Computed values

At the r²SCAN level, TiNi3-type ThPd3 [P63/mmc] (remark: metallic, and in good metals electrons carry most of the heat) shows a bulk-to-shear modulus ratio of 2.82, a longitudinal speed of sound of 4.22 km/s, a shear wave velocity of 2.07 km/s, a Debye-averaged speed of sound of 2.33 km/s, a θ$_{Debye}$ of 262 K and a theoretical minimum κ$_{L}$ of 0.66 W/(m K).
According to r²SCAN, Sr$_{7}$Cu$_{44}$As$_{23}$ [#225] (remark: metallic, and in good metals electrons carry most of the heat) has a bulk-to-shear modulus ratio of 2.74, a longitudinal speed of sound of 4.40 km/s, a shear wave velocity of 2.18 km/s, a Debye-averaged speed of sound of 2.45 km/s, a θ$_{Debye}$ of 291 K and a theoretical minimum κ$_{L}$ of 0.78 W/(m K).
At the r²SCAN level, TlAs$_{2}$O$_{6}$ [#162] shows a bulk-to-shear modulus ratio of 2.28, a longitudinal speed of sound of 4.91 km/s, a shear wave velocity of 2.58 km/s, a Debye-averaged speed of sound of 2.89 km/s, a θ$_{Debye}$ of 369 K and a theoretical minimum κ$_{L}$ of 1.0 W/(m K).
At the r²SCAN level, AgCuGaF$_{6}$ [#15] shows a bulk-to-shear modulus ratio of 3.11, a longitudinal speed of sound of 3.91 km/s, a shear wave velocity of 1.86 km/s, a Debye-averaged speed of sound of 2.09 km/s, a θ$_{Debye}$ of 261 K and a theoretical minimum κ$_{L}$ of 0.75 W/(m K).